According to r2SCAN+U, the (10-12) surface of FePtSbO6 (space group P-31c) (ending in 2 O over 2 O and PtSb) has an energy of filled surface states above the top of the valence band of 0.43 eV, an unoccupied surface-state depth (E_c − E_ss) of 0.45 eV and a scalar surface stress ½ Tr f (positive if tensile) of 1.5 N/m.

According to r2SCAN meta-GGA, the orthorhombic SrSmCuS₃(101) surface (space group Pnma, orthorhombic) (Cu-terminated, with half a plane of S and S beneath) (remark: 4f levels left out) has an energy of filled surface states above the top of the valence band of 0.89 eV and a scalar surface stress ½ Tr f (positive if tensile) of 0.3 N/m.